Computed values

(2×1)-reconstructed silicon (100) surface with one chlorine atom bonded to each dimer atom, one impact of a neutral 50 eV Ar atom, incident along the normal, on a line that passes 0.51 Å from Cl 1.9 Å above the top and 0.27 Å from Si at the top, slab at 0 K; RPBE on r2SCAN geometries (remark: not checked against measurements; one trajectory, not a mean); E_final − E_initial (relaxed slab + outgoing species at rest vs. untouched slab + free projectile) 6.46 eV